formula  space group  system  theory  result
monoclinic thallium gallium fluoride (Tl2GaF8)  No. 12  -  r2SCAN  interband ε2 (0.5 eV) 4.0; interband ε2 (0.75 eV) 7.9; interband ε2 (1 eV) 2.0; interband ε2 (1.25 eV) 0.53; interband ε2 (1.5 eV) 0.17; interband ε2 (2 eV) 0.02
orthorhombic intermetallic Sr2Mg5In5  No. 47  -  r2SCAN  colour CIELAB (L*) 86; colour CIELAB (a*) 2; colour CIELAB (b*) 0.00; colour CIELAB (C*) 2
monoclinic rubidium cadmium uranium selenide (Rb2CdU2Se6)  No. 12  -  r²SCAN+rVV10  energy of formation -1.4 eV/atom
hexagonal intermetallic La5Mg  No. 189  -  r2SCAN  unscreened plasma energy of free electrons 2.84 eV; least unscreened plasma energy over polarisations 2.76 eV; lowest plasmon 9.93 eV; plasmonic quality −ε1/ε2 at 633 nm 0.76; sunlight absorbed by an opaque piece 28 %; daylight through a 10 nm film 21 %
orthorhombic barium nickel neptunium sulfide (BaNiNpS3)  No. 63  Np-237 Mossbauer data  r2SCAN  isomer shift against NpAl2 (Np) 8 mm/s
tetragonal lanthanum gold aluminum silicide (La2Au3Al4Si)  No. 115  -  r2SCAN  nearest neighbours (Au–Al) 2.51 Å; nearest neighbours (Al–Si) 2.60 Å; nearest neighbours (La–Al) 3.36 Å
tetragonal intermetallic VFeRh14  No. 123  -  r2SCAN  mean Bader charge (V) 1.29 e; mean Bader charge (Fe) 0.78 e; mean Bader charge (Rh) -0.15 e
tetragonal ordered SrPt2Sb1.5As0.5  No. 115  -  r2SCAN  nearest neighbours (Pt–As) 2.63 Å; nearest neighbours (Pt–Sb) 2.63 Å; nearest neighbours (Sr–Pt) 3.49 Å